Computed values

| Compound | System | Theory | Remark | Ti 2p3/2 BE shift from the substrate signal [eV] |
|---|---|---|---|---|
| bare, unpassivated (100) TiN | surface Ti atom (bonded to 5 N, and to Cl of the adsorbate; level with the adsorbate-free surface's top heavy atom; one of 3 alike) beside intact adsorbed MoOCl4, coverage 0.86 per nm² | PBEsol ΔSCF on r²SCAN+rVV10 geometries | its lab check passed, but had no case like this; partly dissociated, with a bond stretched by over 18%; may be in another magnetic state; may include a change of magnetic state | 0.03 |